When an O atom (bonded to 2 In and 1 Ga; 2.90 Å from the defect) at interstitial H (charge -1; as H on metal; nearest metals In at 1.9 Å, Zn at 1.9 Å, Zn at 2.5 Å, In at 3.2 Å and In at 3.3 Å) in a-InGaZnO4 cooled at a rate of 3 × 10¹² K/s is calculated with DFT (r2SCAN) (remark: such values missed their lab check; a learned potential made the glass; usually not the lowest form at this charge; includes a lasting rearrangement of the glass), the ¹⁷O quadrupolar coupling constant C_Q is 3.89 MHz and the asymmetry parameter η of the electric field gradient tensor is 0.23.